the water-solvated [Pt(SO4)(H2O)3] complex (square planar, singlet, ligand bound by 1 sulfuryl O; ligand, in any protonation state: sulfate) was studied in ωB97M-V/SMD//B3LYP-D4 with no outer waters, where its Wiberg bond order from Pt to the ligand's sulfuryl O equals 0.46, its lowest Wiberg bond order from Pt to water equals 0.32 and its highest Wiberg bond order from Pt to water equals 0.40.